{"compound": "amorphous SiO2 surface with 4.1 OH groups per nm²", "system": "band of the twist of CH2 bonded to two C (mixed with the C-C stretch of CH2 bonded to C and N; rock of CH2 bonded to C and N; the lower in wavenumber of 2 such; one mode per cell) at the reacting site after the step O-H* + SiMe3(NC4H8) → O-SiMe2(NC4H8)* + CH4, computational cell 1.5 nm² in area", "method": "r²SCAN+rVV10", "remark": "not checked against measurements; one small patch, and a learned potential made the glass; the product may have lower forms", "per-cell infrared absorption intensity for light polarized normal to the surface [km/mol]": 0.7}